At the r2SCAN+rVV10 level, the reaction O-H* + (O)2Zr(NMe2)2* → (O)3Zr(NMe2)* + HNMe2 (later ligand exchange; following O-H* + Zr(NMe2)4 → O-Zr(NMe2)3* + HNMe2 and then O-H* + O-Zr(NMe2)3* → (O)2Zr(NMe2)2* + HNMe2; the grafted Zr is bonded to two O and one OH of the surface) on hydroxylated α-Al2O3(0001), with 15.3 bridging OH per nm² (1.37 nm² cell) (remark: charges from the smooth valence density) shows a Bader charge on the reacting O atom in the transition state of -1.50 e, a Bader charge on the reacting H atom in the transition state of 0.59 e, a Bader charge on the reacting Zr atom in the transition state of 2.52 e and a Bader charge on the reacting N atom in the transition state of -1.30 e. At the r2SCAN+rVV10 level, the etch step (*O)SiF(CH3)2 + HCl(g) → *OH + SiClF(CH3)2(g) (HCl breaking the last Si-O back bond) on α-cristobalite SiO2(101) with 4.9 single silanols per nm² (1.63 nm² cell) (remark: charges from the smooth valence density) shows a Bader charge of the reacting O atom at the transition state of -1.52 e, a Bader charge of the reacting Si atom at the transition state of 2.89 e, a Bader charge of the reacting Cl atom at the transition state of -0.75 e and a Bader charge of the reacting H atom at the transition state of 0.69 e. At the r2SCAN+rVV10 level, the reaction H2O → OH* + H* (dissociative adsorption) on Cu(111) clean surface (surface supercell of 0.88 nm²) shows a Bader charge of the reacting O atom at the transition state of -1.13 e and a Bader charge of the reacting H atom at the transition state of 0.10 e.